Computed values

Compound & Symmetry & Method & Average electron effective mass [m0] \\
\hline
AgHgPO$_4$ & Pc, no. 7 & DFT (PBEsol) & 0.52 \\
MgCdHgS$_3$ & Cm, no. 8 & DFT (PBEsol) & 0.14 \\
Na$_2$AuCl & Fm$\bar{3}$m, no. 225 & EV93 & 0.34 \\
MgPbSSe & C2/m, no. 12 & optB88-vdW & 0.32 \\
Ba2Sb2O5 & P21/c & DFT (PBEsol) & 0.53 \\
potassium trithioantimonate(III) & R3m, no. 160 & DFT (r2SCAN) & 0.81 \\
PbHg$_2$MgS$_4$ & I$\bar{4}$, no. 82 & MVS & 1.05 \\
CaPb$_2$WO$_6$ & C2/m, no. 12 & DFT (PBEsol) & 0.78 \\